Computed values

formula	space group	case	theory	result
tetragonal TaTiC2	P4/mmm, #123	(110) slab, 6.6 Å slab	revPBE	workfunction 3.32 eV
orthorhombic NbMo5	Cmmm, #65	(010) slab, 4.5 Å slab	PBE	density of electronic states g(E) within roughly 0.2 eV on either side of the Fermi level 1.039 states/eV per atom